With TASK, we obtain for an N vacancy near the interface of pseudomorphic Al0.5Ga0.5N on GaN(0001) (1.6 Å into the GaN from interface 1, the Ga face, (0001), of GaN against Al0.5Ga0.5N, at a site bonded to 4 Ga) (remark: one site in one model; the same calculation in HSE06 missed its lab check) a defect transition level (+1/0) above EV of GaN of 2.69 eV and a defect transition level (0/-1) above EV of GaN of 2.73 eV.

With HSE06, we obtain for (V_O + H) near the interface of GaN(0001) with overlying Al2O3 (1.1 Å into the amorphous Al2O3 from interface 1, the Ga face, (0001), of GaN against Al2O3) (remark: one site in one model; a metastable level; includes a wider rearrangement of the stack; its depth differs with its charge; this method missed its lab check) a defect transition level (0/-1) above EV of GaN of 2.92 eV.

With HISS, we obtain for a nitrogen dangling bond with three Ga neighbours plus an added F atom, near the interface of Si3N4 grown on the polar faces of GaN (1.0 Å into the GaN from interface 2, the N face, (000-1), of GaN against Si3N4) (remark: one site in one model; a lower structure may be missing; the passivant doesn't stay bonded at the defect; the defect moves or rebonds away from this site; its depth differs with its charge; the same calculation in HSE06 missed its lab check) a defect transition level (-1/-2) above EV of GaN of 2.03 eV.

With HSE06, we obtain for an N vacancy with added H near the interface of Al2SiO5 on GaN(0001) (1.5 Å into the GaN from interface 1, the Ga face, (0001), of GaN against Al2SiO5) (remark: one site in one model; one charge is only metastable; includes a wider rearrangement of the stack; its depth differs with its charge; this method missed its lab check) a defect transition level (-1/-2) above EV of GaN of 3.85 eV.

With HISS, we obtain for interstitial H at the interfaces of SiO2 on both polar surfaces of GaN (1.8 Å into the amorphous SiO2 from interface 1, the Ga face, (0001), of GaN against SiO2, bonded to 1 O at charge +1, bonded to 1 Si at charge -1) (remark: one site in one model; a metastable level in HSE06; includes a wider rearrangement of the stack; the H stays a proton, with its electrons on the stack's own atoms; the same calculation in HSE06 missed its lab check) a defect transition level (0/-1) above EV of GaN of 2.03 eV.

Calculations on Ga vacancy near the pseudomorphic Al0.25Ga0.75N/GaN(0001) interface (1.6 Å into the Al0.25Ga0.75N from interface 1, the Ga face, (0001), of GaN against Al0.25Ga0.75N, at a site bonded to 4 N) with r2SCAN (remark: one site in one model; one charge is only metastable; the defect moves or rebonds away from this site; a broken-symmetry spin state; the same calculation in HSE06 missed its lab check) yield a defect transition level (+2/+1) above EV of GaN of -0.10 eV.